Q: What does PBEsol give for AuGaSeTe [P3m1]?
A: The computed band gap is 0.00 eV.

Task: estimate the HSE06 result for a freestanding sheet of GeSb2Se4 (remark: doubtful).
Answer: electron affinity 4.61 eV